PBEsol run on GaAl3P2Sb2 in Cm finished: lowest optical phonon at the zone centre (negative if imaginary) = 49.81 cm⁻¹
rVV10 run on trigonal Ag2 I6 Te1 in P3̄1m, trigonal finished: lowest optical phonon at the zone centre (negative if imaginary) = 12.05 cm⁻¹
EAM (force field) run on rhombohedral Co4 Cu2 Ni1 in R3̄m, rhombohedral finished: lowest optical phonon at the zone centre (negative if imaginary) = 55.03 cm⁻¹
EAM (force field) run on Ag5Al2 in R-3m finished: lowest optical phonon at the zone centre (negative if imaginary) = 33.10 cm⁻¹
PET-OMat-S (machine-learned potential) run on tetragonal Ge1 Ni1 Zr4 in I422, tetragonal finished: lowest optical phonon at the zone centre (negative if imaginary) = 67.49 cm⁻¹
PET-OMat-S (machine-learned potential) run on ScInAlN3 in C2/c finished: lowest optical phonon at the zone centre (negative if imaginary) = -111.8 cm⁻¹
rVV10 run on rhombohedral Cl6 Cu2 Sn1 in R3̄, rhombohedral finished: lowest optical phonon at the zone centre (negative if imaginary) = 56.53 cm⁻¹
PET-OMat-S (machine-learned potential) run on tetragonal Ta2 V1 W3 in P4/mmm, tetragonal finished: lowest optical phonon at the zone centre (negative if imaginary) = 63.93 cm⁻¹
SevenNet-l3i5 (machine-learned potential) run on rhombohedral Al1 Cu1 F6 in R3̄, rhombohedral finished: lowest optical phonon at the zone centre (negative if imaginary) = 131.5 cm⁻¹
PBEsol run on monoclinic Ge2 In4 Sr3 in C2/m, monoclinic finished: lowest optical phonon at the zone centre (negative if imaginary) = 49.41 cm⁻¹
PET-MAD-S 1.6 (machine-learned potential) run on trigonal C1 Mg2 N1 Ti4 in P3̄m1, trigonal finished: lowest optical phonon at the zone centre (negative if imaginary) = 59.42 cm⁻¹
PET-OMat-S (machine-learned potential) run on Ti2NbPd in P4/mmm finished: lowest optical phonon at the zone centre (negative if imaginary) = 119.8 cm⁻¹
PET-OMat-S (machine-learned potential) run on rhombohedral Hg1 In1 P1 Se1 in R3m, rhombohedral finished: lowest optical phonon at the zone centre (negative if imaginary) = 32.03 cm⁻¹
PBEsol run on La2CoPtGe4 in Amm2 finished: lowest optical phonon at the zone centre (negative if imaginary) = 61.33 cm⁻¹
SevenNet-0+D3(BJ) (machine-learned potential) run on Cs3CoH6 in Fm-3m finished: lowest optical phonon at the zone centre (negative if imaginary) = -600.9 cm⁻¹
PBEsol run on orthorhombic Au4 Ge1 Zn1 in Fddd, orthorhombic finished: lowest optical phonon at the zone centre (negative if imaginary) = 25.32 cm⁻¹
PBEsol run on AgAl7 in R-3m finished: lowest optical phonon at the zone centre (negative if imaginary) = 48.95 cm⁻¹
PBEsol run on MgPtO3 in R3c finished: lowest optical phonon at the zone centre (negative if imaginary) = 193.9 cm⁻¹
PBEsol run on monoclinic Mo1 N2 W1 Zr1 in Cc, monoclinic finished: lowest optical phonon at the zone centre (negative if imaginary) = 132.2 cm⁻¹
rVV10 run on Mn2CoO6 in P-31m (remark: doubtful) finished: lowest optical phonon at the zone centre (negative if imaginary) = 174.1 cm⁻¹
PET-OMat-S (machine-learned potential) run on CaFeIrP2 in I-4m2 finished: lowest optical phonon at the zone centre (negative if imaginary) = 146.6 cm⁻¹
MACE-MPA-0 (machine-learned potential) run on tetragonal Fe4 Hf5 Mn1 in P4/mmm, tetragonal finished: lowest optical phonon at the zone centre (negative if imaginary) = 48.16 cm⁻¹
PBEsol run on cubic Fe1 Ga1 Hf1 Ru1 in F4̄3m, cubic finished: lowest optical phonon at the zone centre (negative if imaginary) = 180.6 cm⁻¹
PBEsol run on monoclinic Mg1 Pb3 S3 Se1 in Cm, monoclinic finished: lowest optical phonon at the zone centre (negative if imaginary) = 47.20 cm⁻¹
PBEsol run on rhombohedral Bi1 O12 Sc6 in R3̄, rhombohedral finished: lowest optical phonon at the zone centre (negative if imaginary) = 122.6 cm⁻¹
MACE-MPA-0 (machine-learned potential) run on orthorhombic Mn1 Rh3 Sc2 in Cmmm, orthorhombic finished: lowest optical phonon at the zone centre (negative if imaginary) = 111.7 cm⁻¹
MACE-MPA-0+D3(BJ) (machine-learned potential) run on monoclinic Pt1 S6 Sn2 in C2/m, monoclinic finished: lowest optical phonon at the zone centre (negative if imaginary) = 64.55 cm⁻¹
rVV10 run on hexagonal Al3 Ca3 Ir1 Si2 in P6̄2m, hexagonal finished: lowest optical phonon at the zone centre (negative if imaginary) = 107.6 cm⁻¹
PBEsol run on tetragonal Cl5 Cs2 Mo1 O1 in I4mm, tetragonal finished: lowest optical phonon at the zone centre (negative if imaginary) = 19.76 cm⁻¹
PBEsol run on orthorhombic As2 Hf1 Ni1 in Pnma, orthorhombic finished: lowest optical phonon at the zone centre (negative if imaginary) = 51.10 cm⁻¹
PBEsol run on Mn2Fe2Co in R3m finished: lowest optical phonon at the zone centre (negative if imaginary) = 118.7 cm⁻¹
EAM (force field) run on orthorhombic Au1 Ta5 in Cmmm, orthorhombic (remark: doubtful: it relaxed to a cell whose proportions differ from the given one's by over 8%) finished: lowest optical phonon at the zone centre (negative if imaginary) = 55.84 cm⁻¹